Calculated properties

aqueous [Ni(C3H5O3)(H2O)4]⁺ (octahedral, triplet, ligand bound by 1 alcohol OH and 1 carboxyl O, protonated at coordinated alcohol O; ligand, in any protonation state: L-lactate) was studied in B3LYP-D4/C-PCM with no outer waters, where its Ni–O(carboxyl) bond length equals 2.016 Å, its bond length from Ni to the ligand's alcohol OH equals 2.069 Å, its shortest Ni–OH2 bond length equals 2.085 Å and its longest Ni–O(H2O) bond equals 2.108 Å.
the gas-phase dissociative electron attachment e⁻ + HOI → OH + I⁻ was studied in r2SCAN-D4//ωB97X-D3(BJ) (remark: not checked against measurements), where its thermochemical threshold E_th(0 K) equals -1.07 eV.
Within r²SCAN, an In atom (bonded to 5 O; 2.74 Å from the defect) at interstitial H (charge -1; as a hydroxyl; nearest metals Ga at 2.3 Å, In at 2.7 Å, In at 2.7 Å, Zn at 3.1 Å and In at 3.2 Å) in amorphous In-Ga-Zn oxide (In:Ga:Zn = 3:1:2) (remark: such values missed their lab check, which had only other elements; a learned potential made the glass; metals trap two of the electrons, and in HSE06 such forms are almost never as stable as charge +1; includes a lasting rearrangement of the glass) is found to have a nuclear quadrupole interaction constant C_Q(¹¹⁵In) of -192 MHz and an EFG asymmetry parameter η of 0.85.
SiH4 adsorbed on Mo(110) precovered with 2.9 (CH3)3CN per nm² (1.75 nm² cell) was studied in rev-vdW-DF2 (remark: this method missed its lab check on clean surfaces; it may split as it lands), where its binding energy to the surface (negative if bound) equals -2.29 eV.
The band of the O-H stretch of hydrogen-bonded OH bonded to Si (the lower in wavenumber of 2 such; one mode per cell) at the reacting site after the step O-H* + SiPh(OMe)3 → O-SiPh(OMe)2* + MeOH on Q³ α-cristobalite SiO2(101) surface (4.9 SiOH nm⁻²) (A_cell = 1.6 nm²) was studied in r2SCAN+rVV10 (remark: such values missed their lab check in r2SCAN+rVV10; the product may have lower forms), where its ω_harm equals 3364 1/cm and its vibrational wavenumber in the harmonic approximation with hydrogen exchanged for deuterium equals 2456 1/cm.
Within DD-RSH-CAM, Sr on Ga's site in ZnInGaO4 in R3m (remark: a lower state may be missing; a further charge may be stable; this method missed its lab check) is found to have a lower end of the stable charge-state range of -1 e.
Within ωB97X-D3(BJ), gaseous Pt(CO)4 (name: tetracarbonylplatinum) is found to have a central atom–ligand distance d(Pt–C) of 1.981 Å, a minimum C-Pt-C angle of 109 deg and a largest C–Pt–C bond angle of 110 deg.
The point defect Ba_Al in AlAs was studied in HSE06, where its nearest-neighbor Ba-As distance (charge state +1) equals 2.96 Å, its Ba off-site displacement, q = +1 equals 1.18 Å, its nearest-neighbor Ba-As distance (charge state 0) equals 2.90 Å, its Ba off-site displacement, q = 0 equals 1.03 Å, its nearest-neighbor Ba-As distance (charge state -1) equals 2.93 Å and its Ba off-site displacement, q = -1 equals 0.85 Å.
interstitial hydrogen in amorphous indium zinc oxide (In:Zn = 1:1) (average over sites) was studied in HSE06 (relaxed in HSE06) + transition-state theory with r2SCAN prefactors (remark: a learned potential made the glass; not checked against measurements; only 6 of 28 sites gave a value; in r2SCAN it would probably ionise first at some sites; a larger cell would probably lower r2SCAN's barrier at most sites), where its base-10 logarithm of the transition-state-theory rate (per second) for metal-bound H to hydroxyl conversion over the lowest barrier, q = -1, 100 °C equals 2.2, its base-10 logarithm of the transition-state-theory rate (per second) for metal-bound H to hydroxyl conversion over the lowest barrier, q = -1, 250 °C equals 5.3 and its base-10 logarithm of the transition-state-theory rate (per second) for metal-bound H to hydroxyl conversion over the lowest barrier, q = -1, 400 °C equals 7.0.
a short-circuited TiN(110)/Hf0.5Zr0.5O2(001)/TiN(110) capacitor with a ferroelectric Pca2_1 film (cation-ordered monodomain film of 8 cation layers, rocksalt TiN electrodes strained to the film lattice, sharp interfaces, P relative to cubic fluorite) was studied in RPBE on r2SCAN+rVV10 geometries (remark: not checked against measurements), where its E_z in the film (+z along the out-of-plane polarization) equals -5.8 MV/cm.
Within RPBE, θ-CuAl2 in No. 140 (remark: not checked against measurements) is found to have an a-axis ρ₀λ figure of merit in the constant-mean-free-path approximation of 8.26 ×10⁻¹⁶ Ω m², a ρ₀λ product along c (constant mean free path approximation) of 6.53 ×10⁻¹⁶ Ω m² and a ρλ averaged over directions at constant λ of 7.59 ×10⁻¹⁶ Ω m².
Within r2SCAN+rVV10, the reaction Si-N + HF → Si-F + H-N of one molecule with one Si-N bond in Si4O5N2 in non-crystalline form (at one 1.71 Å bond picked as typical, with the attacked Si bonded to 1 O and 3 N, and the leaving N to 3 Si at angles of 113° and 119° to the bond, at the transition state) (remark: a learned potential made the glass; the attacked bond doesn't fully break) is found to have a magnitude of the imaginary frequency with all other glass atoms fixed of 830 1/cm, a distance of the departing nitrogen atom from the attacked silicon atom of 1.81 Å, a d(Si–F) between the attacked atom and the F from the molecule of 2.08 Å, a distance of the transferred hydrogen atom from the molecule's fluorine atom of 1.24 Å and a leaving N–transferred H separation of 1.22 Å.